ZrW5N6 (C2/m) by MS2 → density of states within about 0.4 eV of the Fermi level 0.409 states/eV per atom